{"compound": "La4As", "space_group": "Pm-3m", "method": "HISS+SOC", "density of states within about 0.2 eV of the Fermi level [states/eV per atom]": 1.460}
{"compound": "SnZrF6", "space_group": "R-3", "method": "HSE06 hybrid DFT", "calculated band gap [eV]": 5.6}
{"compound": "Zr4CN2O", "space_group": "P2/m", "method": "r2SCAN meta-GGA", "remark": "doubtful: two programs disagree under PBEsol", "formation energy [eV per atom]": -2.0}
{"compound": "ScPd5S", "space_group": "P4/mmm", "method": "SevenNet-l3i5 (machine-learned potential)", "shear modulus (Hill average) [GPa]": 40.41, "Young's modulus (Hill average) [GPa]": 110.8, "elastic constant C11 [GPa]": 190.7, "elastic constant C12 [GPa]": 133.2, "elastic constant C13 [GPa]": 112.3, "elastic constant C33 [GPa]": 198.9}
{"compound": "ordered Ba0.5Sr1.5MgP2", "space_group": "Cm", "method": "DFT (PBEsol)", "volume [Å³ per atom]": 27}
{"compound": "CaCo2SiSb", "space_group": "I4mm", "system": "-1.2% biaxial strain in the (001) plane", "method": "HSE06 hybrid DFT", "volume [Å³ per atom]": 17}
{"compound": "MgBeZn4Se2Te4", "space_group": "Cm", "method": "r2SCAN-L", "calculated band gap [eV]": 1.9}
{"compound": "Sc4Te3", "space_group": "R-3m", "method": "rVV10", "formation energy [eV per atom]": -0.8}
{"compound": "Sn6Si3Ge", "space_group": "R3m", "system": "at 3 GPa", "method": "HSE06 hybrid DFT", "calculated smallest direct gap [eV]": 0.274}
{"compound": "1T-NbSe2", "space_group": "P-3m1", "system": "-0.75% uniaxial strain along [1-100]", "method": "rVV10", "mean transverse strain [%]": 0.190}
{"compound": "ordered Ta0.5Nb0.5S0.5Se1.5", "space_group": "P3m1", "method": "HSE12s", "calculated band gap [eV]": 0.0}
{"compound": "RbClF", "space_group": "I4/mmm", "method": "DFT-LDA", "calculated smallest direct gap [eV]": 2.950}
{"compound": "ordered In0.4Ga0.2Al0.4Sb", "space_group": "R3m", "method": "PET-OMat-S (machine-learned potential)", "remark": "without LO-TO splitting", "highest zone-center phonon frequency [cm⁻¹]": 307}
{"compound": "Sr2PdLiN", "space_group": "P4/mmm", "method": "PET-MAD-S 1.6 (machine-learned potential)", "bulk modulus [GPa]": 49}
{"compound": "RbKPo", "space_group": "I-4m2", "method": "r2SCAN+D3(BJ)-ATM", "volume [Å³ per atom]": 51}
{"compound": "VFe", "space_group": "Pm-3m", "method": "DFT (PBEsol)", "formation energy [eV per atom]": -0.2}
{"compound": "body-centered cubic K", "system": "-1% biaxial strain in the (001) plane", "method": "HISS", "calculated band gap [eV]": 0.0, "lab value": "unstrained K (bcc, Im-3m): band gap 0 eV (a metal, no gap)"}
{"compound": "ZnTe", "space_group": "F-43m", "method": "DD-r2SCANH", "calculated smallest direct gap [eV]": 2.398, "lab value": "band gap 2.26 eV (cubic, 300 K)"}
{"compound": "Ba2MgAlBO6", "space_group": "R3m", "method": "r2SCAN+D4", "static dielectric constant": 21}
{"compound": "H2HgF4", "space_group": "C2/m", "system": "at 6 GPa", "method": "QSGW", "calculated smallest direct gap [eV]": 7.489}
{"compound": "2H-TaS2", "system": "-1.5% uniaxial strain along [11-20]", "method": "DFT-LDA", "density of states within about 0.2 eV of the Fermi level [states/eV per atom]": 0.757, "energy relative to the unstrained cell [meV/atom]": 2.497, "uniaxial stress, positive in tension [GPa]": -3.021}
{"compound": "FrIn2Cl3", "space_group": "I4/mmm", "method": "r2SCAN meta-GGA", "volume [Å³ per atom]": 38}
{"compound": "MoGa2Al", "space_group": "I4/mmm", "method": "DFT-LDA", "density of states within about 0.2 eV of the Fermi level [states/eV per atom]": 0.862, "mean Fermi velocity [10⁵ m/s]": 3.043}
{"compound": "Pd2Fe7", "space_group": "P-31m", "method": "r2SCAN meta-GGA", "remark": "doubtful: the cells may be in different spin or electronic states, so their differences needn't come from the stated change", "volume [Å³ per atom]": 13}